formula  space group  method  lowest zone-center optical phonon frequency (negative if imaginary) [cm^-1]
Cs₃Cu₂Cl₃IBr  I4̄m2, #119  PET-MAD-S 1.6 (machine-learned potential)  -36.79